First-principles data

Calculations on (C4H6O2N2)(C2H2O4)·2H2O (P-1, No. 2) with r²SCAN+rVV10 shifted to the HSE06 gap yield an onset of direct absorption at 1 per μm of 5.47 eV, a theoretical onset above band gap of 0.11 eV, an onset of direct absorption at 10 per μm of 5.69 eV, a direct absorption at 589 nm of 0.00 per μm and an efficiency of an ideal solar cell 0.5 μm thick by direct absorption of 0.0 %.
Calculations on CsTbBeSe3 (cesium terbium beryllium selenide) (Cmcm, No. 63) with r²SCAN+rVV10 shifted to the HSE06 gap (remark: 4f levels left out) yield an onset of direct absorption at 1 per μm of 2.98 eV, a theoretical onset above band gap of 0.11 eV, an onset of direct absorption at 10 per μm of 3.61 eV, a direct absorption at 589 nm of 0.00 per μm and an efficiency of an ideal solar cell 0.5 μm thick by direct absorption of 4.5 %.
Calculations on MnCr2O8 (P-3) with r²SCAN+U+rVV10 shifted to the HSE06 gap yield an onset of direct absorption at 1 per μm of 2.92 eV, a theoretical onset above band gap of 0.12 eV, an onset of direct absorption at 10 per μm of 3.16 eV, a direct absorption at 589 nm of 0.00 per μm and an efficiency of an ideal solar cell 0.5 μm thick by direct absorption of 5.3 %.
Calculations on C18H30O2 (P-1) with r²SCAN+rVV10 shifted to the HSE06 gap yield an onset of direct absorption at 1 per μm of 4.52 eV, a theoretical onset above band gap of 0.13 eV, an onset of direct absorption at 10 per μm of 4.57 eV, a direct absorption at 589 nm of 0.00 per μm and an efficiency of an ideal solar cell 0.5 μm thick by direct absorption of 0.0 %.
Calculations on KGaPaCl6 (potassium gallium protactinium chloride) (P-31c, No. 163) with r²SCAN+rVV10 shifted to the HSE06 gap yield an onset of direct absorption at 1 per μm of 4.86 eV, a theoretical onset above band gap of 1.39 eV, an onset of direct absorption at 10 per μm of 5.72 eV, a direct absorption at 589 nm of 0.00 per μm and an efficiency of an ideal solar cell 0.5 μm thick by direct absorption of 0.1 %.
With r²SCAN shifted to the HSE06 gap, we obtain for BaSnF6 (barium hexafluorostannate) (R-3m, No. 166) an onset of direct absorption at 1 per μm of 8.09 eV, a theoretical onset above band gap of 0.52 eV, an onset of direct absorption at 10 per μm of 8.57 eV, a direct absorption at 589 nm of 0.00 per μm and an efficiency of an ideal solar cell 0.5 μm thick by direct absorption of 0.0 %.
Calculations on C14H16N2O2S4 (P2_1/c, No. 14) with r²SCAN+rVV10 shifted to the HSE06 gap yield an onset of direct absorption at 1 per μm of 2.80 eV, a theoretical onset above band gap of 0.03 eV, an onset of direct absorption at 10 per μm of 2.80 eV, a direct absorption at 589 nm of 0.00 per μm and an efficiency of an ideal solar cell 0.5 μm thick by direct absorption of 7.1 %.
With r²SCAN+rVV10 shifted to the HSE06 gap, we obtain for Cs3GaS3 (cesium gallium sulfide) (C2/m, No. 12) an onset of direct absorption at 1 per μm of 4.08 eV, a theoretical onset above band gap of 0.32 eV, an onset of direct absorption at 10 per μm of 4.35 eV, a direct absorption at 589 nm of 0.00 per μm and an efficiency of an ideal solar cell 0.5 μm thick by direct absorption of 0.0 %.
With r²SCAN+rVV10 shifted to the HSE06 gap, we obtain for Na4TlBr5 (sodium thallium bromide) (Immm, No. 71) an onset of direct absorption at 1 per μm of 4.03 eV, a theoretical onset above band gap of 0.29 eV, an onset of direct absorption at 10 per μm of 4.34 eV, a direct absorption at 589 nm of 0.00 per μm and an efficiency of an ideal solar cell 0.5 μm thick by direct absorption of 0.1 %.
Calculations on Ta3O6N (Cm, No. 8) with r²SCAN shifted to the HSE06 gap yield an onset of direct absorption at 1 per μm of 3.98 eV, a theoretical onset above band gap of 0.63 eV, an onset of direct absorption at 10 per μm of 4.49 eV, a direct absorption at 589 nm of 0.00 per μm and an efficiency of an ideal solar cell 0.5 μm thick by direct absorption of 0.2 %.
Calculations on Tl5AtF8 (I-4, No. 82) with r²SCAN shifted to the HSE06 gap yield an onset of direct absorption at 1 per μm of 3.65 eV, a theoretical onset above band gap of 0.23 eV, an onset of direct absorption at 10 per μm of 4.12 eV, a direct absorption at 589 nm of 0.00 per μm and an efficiency of an ideal solar cell 0.5 μm thick by direct absorption of 0.6 %.
Calculations on MgK2P2S6 (P2_1/c, No. 14) with r²SCAN+rVV10 shifted to the HSE06 gap yield an onset of direct absorption at 1 per μm of 4.44 eV, a theoretical onset above band gap of 0.27 eV, an onset of direct absorption at 10 per μm of 4.69 eV, a direct absorption at 589 nm of 0.00 per μm and an efficiency of an ideal solar cell 0.5 μm thick by direct absorption of 0.0 %.
With r²SCAN+U shifted to the HSE06 gap, we obtain for FrFeMo2O8 (francium iron molybdenum oxide) (P-3, No. 147) an onset of direct absorption at 1 per μm of 4.09 eV, a theoretical onset above band gap of 0.15 eV, an onset of direct absorption at 10 per μm of 4.44 eV, a direct absorption at 589 nm of 0.00 per μm and an efficiency of an ideal solar cell 0.5 μm thick by direct absorption of 0.0 %.
Calculations on Y3Fe4CmO12 (Pm) with r²SCAN+U shifted to the HSE06 gap yield an onset of direct absorption at 1 per μm of 3.71 eV, a theoretical onset above band gap of 0.07 eV, an onset of direct absorption at 10 per μm of 3.93 eV, a direct absorption at 589 nm of 0.00 per μm and an efficiency of an ideal solar cell 0.5 μm thick by direct absorption of 0.6 %.
With r²SCAN+U shifted to the HSE06 gap, we obtain for CsAcCoO4 (P21/m) an onset of direct absorption at 1 per μm of 3.20 eV, a theoretical onset above band gap of 0.04 eV, an onset of direct absorption at 10 per μm of 3.64 eV, a direct absorption at 589 nm of 0.00 per μm and an efficiency of an ideal solar cell 0.5 μm thick by direct absorption of 2.7 %.
With r²SCAN shifted to the HSE06 gap, we obtain for YAmV2O8 (yttrium americium vanadium oxide) (I-4m2, No. 119) an onset of direct absorption at 1 per μm of 2.95 eV, a theoretical onset above band gap of 0.06 eV, an onset of direct absorption at 10 per μm of 4.27 eV, a direct absorption at 589 nm of 0.00 per μm and an efficiency of an ideal solar cell 0.5 μm thick by direct absorption of 2.9 %.
Calculations on SiS2 (silicon disulfide) (P2_1/c, No. 14) with r²SCAN+rVV10 shifted to the HSE06 gap yield an onset of direct absorption at 1 per μm of 4.46 eV, a theoretical onset above band gap of 0.38 eV, an onset of direct absorption at 10 per μm of 4.81 eV, a direct absorption at 589 nm of 0.00 per μm and an efficiency of an ideal solar cell 0.5 μm thick by direct absorption of 0.0 %.
Calculations on GaS2BrO8 (C2/m, No. 12) with r²SCAN shifted to the HSE06 gap yield an onset of direct absorption at 1 per μm of 5.51 eV, a theoretical onset above band gap of 1.52 eV, an onset of direct absorption at 10 per μm of 5.65 eV, a direct absorption at 589 nm of 0.00 per μm and an efficiency of an ideal solar cell 0.5 μm thick by direct absorption of 0.0 %.
With r²SCAN+rVV10 shifted to the HSE06 gap, we obtain for C12H11IO (P-1, No. 2) an onset of direct absorption at 1 per μm of 4.71 eV, a theoretical onset above band gap of 0.16 eV, an onset of direct absorption at 10 per μm of 4.98 eV, a direct absorption at 589 nm of 0.00 per μm and an efficiency of an ideal solar cell 0.5 μm thick by direct absorption of 0.0 %.
With r²SCAN shifted to the HSE06 gap, we obtain for FrTlSe2O8 (R-3, No. 148) an onset of direct absorption at 1 per μm of 4.36 eV, a theoretical onset above band gap of 0.53 eV, an onset of direct absorption at 10 per μm of 4.89 eV, a direct absorption at 589 nm of 0.00 per μm and an efficiency of an ideal solar cell 0.5 μm thick by direct absorption of 0.0 %.
Calculations on InICl2 (P-1, No. 2) with r²SCAN+rVV10 shifted to the HSE06 gap yield an onset of direct absorption at 1 per μm of 3.62 eV, a theoretical onset above band gap of 0.06 eV, an onset of direct absorption at 10 per μm of 3.88 eV, a direct absorption at 589 nm of 0.00 per μm and an efficiency of an ideal solar cell 0.5 μm thick by direct absorption of 0.8 %.
Calculations on KNiIO6 (P312) with r²SCAN shifted to the HSE06 gap yield an onset of direct absorption at 1 per μm of 3.31 eV, a theoretical onset above band gap of 0.03 eV, an onset of direct absorption at 10 per μm of 3.50 eV, a direct absorption at 589 nm of 0.00 per μm and an efficiency of an ideal solar cell 0.5 μm thick by direct absorption of 2.2 %.
Calculations on Ce2BaSi2S8 (Cc, No. 9) with r²SCAN+rVV10 shifted to the HSE06 gap yield an onset of direct absorption at 1 per μm of 3.81 eV, a theoretical onset above band gap of 0.05 eV, an onset of direct absorption at 10 per μm of 5.87 eV, a direct absorption at 589 nm of 0.00 per μm and an efficiency of an ideal solar cell 0.5 μm thick by direct absorption of 0.2 %.
Calculations on ScTlP2S6 (Fdd2, No. 43) with r²SCAN+rVV10 shifted to the HSE06 gap yield an onset of direct absorption at 1 per μm of 3.31 eV, a theoretical onset above band gap of 0.03 eV, an onset of direct absorption at 10 per μm of 3.53 eV, a direct absorption at 589 nm of 0.00 per μm and an efficiency of an ideal solar cell 0.5 μm thick by direct absorption of 2.2 %.